Simulation summary

With RPBE//rev-vdW-DF2, we obtain for the bond scission HCHO(a) → HCO(a) + H(a) on Ru(0001) with an ethylbenzene adlayer of 1.3 molecules/nm² (1.59 nm² cell, PhEt: ethylbenzene) (remark: the clean surface's cell may differ in width) a ΔETS relative to the clean surface (gas-phase reference for both) of 0.02 eV.
Calculations on the reaction N2O* → N2* + O* on Rh(111) precovered with 1.9 (Cp) per nm² (1.57 nm² cell) with RPBE//rev-vdW-DF2 (remark: the clean surface's cell may differ in width) yield a ΔETS relative to the clean surface (gas-phase reference for both) of -0.18 eV.
Calculations on N2O(ads) → NO(ads) + N(ads) on acetylacetonate-covered Mo(110) (2.3 ligands/nm²) (1.75 nm² cell, acac: acetylacetonate) with rev-vdW-DF2 (remark: this method missed its lab check on clean surfaces' barriers; the layer has a lower arrangement that the search missed; the barrier may be too high, as the path starts above the reactants' lowest state; the layer rearranges into a higher form than its reference, and a lower one may exist; the clean surface's cell may differ in width; the clean surface's value is doubtful) yield a ΔETS relative to the clean surface (gas-phase reference for both) of 0.36 eV.
Calculations on the surface step Ir(acac)3* → Ir(CH3C(O)CC(CH3)O)(acac)2* + H* on a slab of Ir(211) carrying 4.4 preadsorbed Al atoms per nm² (1.82 nm² cell, acac: acetylacetonate) with r²SCAN+rVV10//rev-vdW-DF2 (remark: the same calculation in rev-vdW-DF2 missed its lab check on clean surfaces' barriers; the clean surface was searched harder than the layer) yield a ΔETS relative to the clean surface (gas-phase reference for both) of 0.12 eV.